HSE06 run on Fe₂Sn₁₃ (P-1, No. 2), (100) surface plane, 13.6 Å film finished: density of states within about 0.2 eV of the Fermi level = 0.316 states/eV per atom
HSE06 run on BaRh₂B₂ (I4/mmm, No. 139), (101) surface plane, 11.0 Å film finished: density of states within about 0.2 eV of the Fermi level = 0.362 states/eV per atom
r2SCAN+D3(BJ) run on VTe₅ (Cmcm, No. 63), atomically thin sheet, 1 layer finished: density of states within about 0.2 eV of the Fermi level = 0.160 states/eV per atom, largest spin moment on one atom = 1.606 μB
r2SCAN run on Fe7GaAl4 (P-3m1), (10-10) surface, 10.5 Å film finished: density of states within about 0.2 eV of the Fermi level = 0.556 states/eV per atom, spin polarisation near the Fermi level = -27.52 %, largest spin moment on one atom = 2.861 μB
HSE06 run on ScHfAg, slab model of the (001) surface, about 12 Å thick ({001} on the underlying tetragonal axes) finished: density of states within about 0.2 eV of the Fermi level = 0.948 states/eV per atom
HISS run on TiNb₁₀ (C2/m, No. 12), (001) surface plane, 6.2 Å film finished: density of states within about 0.2 eV of the Fermi level = 0.861 states/eV per atom
PBEsol run on Zr₄ZnIn (C2/m, No. 12), (110) surface plane, 14.5 Å film finished: density of states within about 0.2 eV of the Fermi level = 0.807 states/eV per atom
r2SCAN run on NbPdZn₂ (P4/mmm, No. 123), (110) surface plane, 4.1 Å film (remark: doubtful) finished: density of states within about 0.2 eV of the Fermi level = 0.626 states/eV per atom
HSE06 run on SrNiSi₃ (I4mm, No. 107), (100) surface plane, 6.2 Å film (remark: doubtful) finished: density of states within about 0.2 eV of the Fermi level = 0.396 states/eV per atom
r2SCAN run on La3Rh2NiSn3 (P-62m), (10-10) surface, 19.4 Å film finished: density of states within about 0.2 eV of the Fermi level = 0.534 states/eV per atom
r2SCAN run on RhPt (P4/nmm, No. 129), (001) surface plane, 7.7 Å film finished: density of states within about 0.2 eV of the Fermi level = 1.173 states/eV per atom
HSEsol run on Pd₂Ga₂Al, slab model of the (10-10) surface, about 11 Å thick (on the ordered crystal's own axes) finished: density of states within about 0.2 eV of the Fermi level = 0.326 states/eV per atom